compound; space group; functional; result
protactinium iridium antimonide (Pa3Ir3Sb4); I-43d, cubic; r2SCAN+rVV10; average volume per atom 22.2 Å3/atom
Mg(HF)2(BF4)2; P2_1/c, monoclinic; r2SCAN+rVV10; calculated minimum direct band gap 8.96 eV